DFT results

| formula | space group | case | theory | remark | result | experiment |
|---|---|---|---|---|---|---|
| rhombohedral Ti2HfMo2 | R-3m | - | PBEsol | - | energy of formation -0.10 eV per atom | - |
| cubic V4SiS8 | F-43m | - | r2SCAN | doubtful | lowest optical phonon at the zone centre (negative if imaginary) -660.1 cm⁻¹ | - |
| hexagonal zinc telluride | P6422 | +2.25% [0001] uniaxial strain | TASK | - | calculated band gap 1.49 eV | unstrained ZnTe (F-43m): band gap = 2.3 eV (bulk) |
| rhombohedral NaRhCl6 | R-3 | - | PBEsol+DMFT | - | largest lasting moment of a d shell in the paramagnet 0.324 μB; largest instantaneous moment of a d shell 1.392 μB; mass enhancement of the quasiparticles 1.133 | - |
| TiTa4Mo | C2/m | +0.75% uniaxial strain along [100] | PBEsol | - | lowest optical phonon at the zone centre (negative if imaginary) 102.1 cm⁻¹ | - |
| tetragonal MoAu2Cu | P4mm | - | PBEsol | - | resistivity times mean free path, ρλ (in the basal plane) 8.374 10⁻¹⁶ Ω m²; resistivity times mean free path, ρλ (along c) 19.15 10⁻¹⁶ Ω m²; Poisson's ratio (Hill average) 0.383; longitudinal speed of sound in a polycrystal 4.189 km/s; transverse speed of sound in a polycrystal 1.823 km/s; elastic Debye temperature 248.0 K | - |
| rhombohedral CuGePTe | R3m | - | HSE06 | - | density of states within about 0.2 eV of the Fermi level 0.208 states/eV per atom; mean Fermi velocity 4.322 10⁵ m/s | - |
| Ga2AlAs3 | I-4m2 | at 1 GPa | TASK | - | calculated smallest direct gap 2.125 eV | - |
| monoclinic HfVI6 | C2/m | - | r²SCAN+D3(BJ) | - | volume 37.8 Å³ per atom | - |
| monoclinic K2YBiS4 | P2/m | +1.5% [100] uniaxial strain | HISS+SOC | - | calculated smallest direct gap 2.615 eV; energy relative to the unstrained cell 1.462 meV/atom; uniaxial stress, positive in tension 1.191 GPa | - |
| hexagonal PdInSn | P63mc | - | AM05 | - | energy of formation -0.31 eV per atom | - |
| tetragonal Zn2SeTe | P4/mmm | - | r2SCAN | - | energy of formation -0.33 eV per atom | - |
| rhombohedral Hf2NiAl3 | R-3m | - | HSE06 | - | density of states within about 0.2 eV of the Fermi level 0.537 states/eV per atom | - |
| cubic AgNi | Pm-3m | - | EAM (force field) | - | volume 14.5 Å³ per atom | - |
| rhombohedral AuGaSe2 | R-3m | fixed AuAlSe2 cell | M06-SX | - | calculated band gap 1.05 eV | - |
| cubic Sc2IrCu | Fm-3m | - | SCAN+rVV10 | - | volume 16.4 Å³ per atom | - |
| tetragonal LaRh2B2N | I4/mmm | - | PBEsol | - | elastic constant C33 348.1 GPa; elastic constant C44 75.75 GPa; Drude plasma energy (mean over directions) 4.335 eV; Drude plasma energy (in the basal plane) 4.205 eV; Drude plasma energy (along c) 4.585 eV; resistivity times mean free path, ρλ (mean over directions) 19.71 10⁻¹⁶ Ω m² | - |
| L12 FePd3 | - | - | r2SCAN | - | density of states within about 0.2 eV of the Fermi level 0.567 states/eV per atom; mean Fermi velocity 4.060 10⁵ m/s; spin polarisation near the Fermi level -44.71 %; largest spin moment on one atom 3.578 μB | ordered moment = 2.73 μB (AuCu3 type, for Fe, literature value, atomic order possibly incomplete) |
| ZnGa2SnAs4 | I-42m | - | PBEsol | - | elastic constant C44 47.93 GPa; Poisson's ratio (Hill average) 0.259; longitudinal speed of sound in a polycrystal 4.587 km/s; transverse speed of sound in a polycrystal 2.617 km/s; elastic Debye temperature 301.0 K | - |
| monoclinic HfTi4Mn | C2/m | - | PBEsol | - | volume 16.1 Å³ per atom | - |
| Li2BaSrP2 | P-3m1 | - | N12 | - | elastic constant C13 26.92 GPa; elastic constant C33 62.69 GPa; elastic constant C44 36.42 GPa; Poisson's ratio (Hill average) 0.195; longitudinal speed of sound in a polycrystal 4.927 km/s; transverse speed of sound in a polycrystal 3.032 km/s | - |
| rhombohedral calcium diiodide | R-3m | - | TASK | - | calculated band gap 4.99 eV | CaI2 (P-3m1): band gap = 6.0 eV |
| rhombohedral In2Sb2S3Se3 | R3m | (0001) plane strained biaxially by +2% | rVV10 | - | lowest optical phonon at the zone centre (negative if imaginary) 17.71 cm⁻¹ | - |
| CsRbTe | P4/nmm | +1.5% biaxial strain in the (001) plane | r2SCAN | - | lowest optical phonon at the zone centre (negative if imaginary) 39.11 cm⁻¹; mean electronic relative permittivity 3.244; long-wavelength refractive index (mean over directions) 1.801; birefringence (extraordinary less ordinary index) -0.002 | - |
| rhombohedral VPbO2 | R-3m | uniaxially strained by +3% along [1-100], zero transverse strain | CHGNet 0.3.0 (machine-learned potential) | - | energy relative to the unstrained cell 3.314 meV/atom; uniaxial stress, positive in tension 2.952 GPa | - |
| CuAu-ordered GaAlAs2 | P-4m2 | at 2 GPa | DD-PBE0 | - | calculated smallest direct gap 1.746 eV | - |
| tetragonal BaSnN2 | P4/nmm | - | HISS | - | calculated band gap 1.48 eV | - |
| monoclinic MgCd2HgSeTe3 | Cm | - | r2SCAN | - | volume 33.3 Å³ per atom | - |
| tetragonal HfGeAs | P4/nmm | - | rSCAN | - | density of states within about 0.2 eV of the Fermi level 0.321 states/eV per atom | - |
| monoclinic CZSiS | Pc | (001) plane strained biaxially by -0.75% | PBEsol | - | energy relative to the unstrained cell 0.999 meV/atom; mean in-plane stress, positive in tension -1.219 GPa | - |
| cubic Cr7Ge | Pm-3 | - | LDA | - | density of states within about 0.2 eV of the Fermi level 0.950 states/eV per atom | - |
| monoclinic SbNO | Cc | (001) plane strained biaxially by +1% | BEEF-vdW | - | energy relative to the unstrained cell 0.265 meV/atom; mean in-plane stress, positive in tension 0.293 GPa | - |